Computed values

crystal & symmetry & system & theory & remark & average electron effective mass [m_e] \\
\hline
GeLi2O6W & P4/m, no. 83 & - & GGA-PBEsol & - & 0.38 \\
CdS6Sn5 & Pm, no. 6 & - & rVV10 & - & 0.34 \\
h-boron nitride & - & +3% biaxial strain in the (0001) plane, other dimensions held & r²SCAN & - & 0.53 \\
Al3Ga2N6Sc & Cm, no. 8 & - & GGA-PBEsol & - & 0.29 \\
H4N2SeZn & P2_1, no. 4 & on the lattice of ZnN2H4Te & LDA & - & 0.36 \\
ordered Ge0.25Si0.75O2 & P3, no. 143 & -0.5% biaxial strain in the (0001) plane & GGA-PBE & - & 0.63 \\
W3MoS8 & P-6m2 & +2.25% biaxial strain in the (0001) plane, other dimensions held & GFN1-xTB (tight binding) & - & 0.80 \\
ScBa2NbO6 & P4/mmm & +4.5% biaxial strain in the (001) plane, other dimensions held & GGA-PBEsol & doubtful & 0.47 \\